First-principles data

Task: estimate the r2SCAN result for AgCuAuI4 (I-4).
Answer: average DOS within approximately ±0.4 eV of the Fermi level 0.713 states/eV per atom